DFT results

Q: What does harmonic transition-state theory on RPBE//rev-vdW-DF2 give for the fragmentation of surface-bound Al(CH3CH(CH3)O)I2 into AlI2 and CH3CH(CH3)O adsorbates on the aluminum-terminated (110) facet of Al3Ti?
A: The log10 of the forward rate coefficient in s⁻¹ at 200 °C is 4.6, the log10 of the forward rate coefficient in s⁻¹ at 300 °C is 6.1, the log10 of the forward rate coefficient in s⁻¹ at 400 °C is 7.1, the log10(k_rev/s⁻¹) at 300 °C, per site at unit coverages is 7.6 and the log10 of the reactive sticking probability at 300 °C is -0.2.

Q: What does DD-PBE0 on HSE06 geometries give for the (O(C) + v(C)) complex in 3C-silicon carbide in F-43m (3C polytype, charge +1, spin 1/2, about Cs symmetry, nucleus: C with 4 Si at 1.87 to 1.90 Å, 1.87 Å from the atom with the most spin, mean of 2 alike)?
A: The isotropic HFCC for ¹³C is 24.6 MHz, the axial component b of the carbon-13 hyperfine tensor (A∥ = a + 2b) is 5.67 MHz and the spin density integrated over the atom's Voronoi cell is 0.056 electrons.

Task: estimate the r²SCAN+rVV10 result for a free-standing (001) slab of polar orthorhombic (Pca21) ZrO2 with 6 cation layers (polar axis ∥ c, biaxial strain ε = -1.5%, 1 × (OH⁻ on the +P face, H⁺ on the −P face) added per 26 Å² surface cell) (remark: not checked against measurements; sensitive to the arrangement of H; the k-mesh can miss a band edge).
Answer: ionisation energy of the positively polarised face 6.18 eV, ionisation potential at the negatively polarised face 6.64 eV, electron affinity of the positive polar surface 2.85 eV, electron affinity E_vac − EC on the side with negative bound polarization charge 3.32 eV and computed VBM–CBM gap (counting any surface states) 3.32 eV

Task: estimate the r²SCAN+rVV10//rev-vdW-DF2 result for the dissociation of adsorbed AlH(CH3)2Cl into adsorbed AlH(CH3)2 and Cl on the Al/Rh-terminated RhAl(110) surface (remark: this method puts whole depositions too far uphill; a bond is so stretched that an adsorbate may be little more than its pieces).
Answer: reaction energy relative to isolated adsorbed species, without coadsorbate interactions 0.08 eV